Computed values

Calculations on the Σ31 (51-60)[0001] symmetric tilt grain boundary in hcp Ru with DFT (r2SCAN) (remark: this method missed its lab check; a lower structure may exist) yield a grain boundary energy of 1.982 J/m² and an excess volume per area of 0.29 Å.